Compound  Symmetry  Functional  Result
AuSbAs$_2$  R3m, no. 160  r2SCAN  electrons per atom (filled shells, As 4s) 1.8; band centre from the Fermi level (filled shells, As 4s) -10.86 eV; electrons per atom (filled shells, As 4p) 3.3; band centre from the Fermi level (filled shells, As 4p) -3.65 eV
KBaNpO4  I4mm  r2SCAN  volume 18 Å³/atom